Al₂ZnAu₂La [#164] by r²SCAN → atomic volume 20 Å³ per atom
Pt₃NbTaS₂Se₈ [#8] by rev-vdW-DF2 → atomic volume 21 Å³ per atom
MgHgTe2 [P3m1] by PBEsol → atomic volume 34 Å³ per atom
SnAg₅Mg₄ [#123] by PET-MAD-S 1.6 (machine-learned potential) → atomic volume 19 Å³ per atom